Calculated properties

compound; symmetry; system; method; heat of solution of Ti [eV]; heat of solution of Ti at saturation [eV]; change of volume by one atom of Ti [Å³]
Zr4BN3; Pm-3m; dilute Ti solute; r²SCAN; 0.06; 0.56; -4.9